Simulation summary

According to RPBE, one extra Sn atom in CoSi$_{2}$ (space group Fm$\bar{3}$m, #225) (in a Si site, the original Si pushed off it) (remark: not checked against measurements; a lower pair with a displaced host atom isn't counted) has a formation energy relative to that of Sn's most stable site (extreme Co-rich limit, where a native defect costs no energy) of 1.57 eV, a formation energy relative to that of Sn's most stable site (extreme Si-rich limit, where a native defect costs no energy) of 1.12 eV and a formation energy relative to that of Sn's most stable site (chemical potentials midway between their two extremes) of 1.34 eV.